At the r²SCAN level, a Zn atom (bonded to 4 O; 1.94 Å from the defect) at an O vacancy (charge +2; the missing O was bonded to 2 In and 2 Zn; nearest metals Zn at 1.9 Å, Zn at 2.3 Å, In at 2.3 Å, In at 3.0 Å and Zn at 3.3 Å) in amorphous InGaZnO4 of low density (4.75 g/cm³) (remark: such values missed their lab check; a learned potential made the glass; the structure isn't a minimum in HSE06; includes a lasting rearrangement of the glass) shows a ⁶⁷Zn quadrupole coupling C_Q (eQV_zz/h) of 22.7 MHz and an electric field gradient asymmetry parameter of 0.39.